Calculated properties

compound & symmetry & system & lab value & theory & result \\
\hline
Pd2Sb & P-62m & (10-11) surface & - & RPBE & adsorption energy of H by RPBE -0.11 eV; adsorption energy of S by RPBE -0.51 eV; adsorption energy of H less that of S by RPBE 0.41 eV \\
TiNb$_{4}$GaSn$_{2}$ & I4/mcm & - & - & DFT-r2SCAN & density 8.31 g/cm³; energy above competing phases -5 meV/atom; cohesive energy 5.32 eV/atom; states at Fermi level 0.68 per eV per atom \\
epsilon-Fe2N-type ditungsten carbide & - & (10$\bar{1}$1)-oriented surface & W2C (phase not stated): work function = 3.85 eV (polycrystal, carburised W wire, phase presumed W2C, Richardson constant A = 0.35 A/cm2/K2, thermionic emission) & DFT-r2SCAN & work function 4.01 eV \\
CeZrOs$_{4}$ & P$\bar{3}$m1 & - & - & DFT-PBE & net magnetic moment 0.00 μB per atom \\
ScSe3 & P21/m & - & - & vdW-DF-cx & net magnetic moment 0.00 μB per atom \\
Ba$_{2}$Pt$_{2}$H & P$\bar{6}$m2 & - & - & DFT-r2SCAN & volume 27.0 Å³ per atom \\
TiC electrode on a bilayer dielectric of 1.2-nm-thick HfO$_{2}$ and 0.4-nm-thick SiO$_{2}$ with 3 carbon atom(s) in the oxygen plane and 4 tantalum atom(s) in the contact plane & - & - & - & drift-diffusion with the PBEsol barrier (HSE06 oxide band edges) & threshold voltage 0.251 V; channel charge 10.7 10¹²/cm² \\
AgCuZnI4 & I-4 & (001) surface & - & the study of adsorption in HSE06 (starting from r²SCAN's structures) & adsorption energy of CO by HSE06 -0.60 eV \\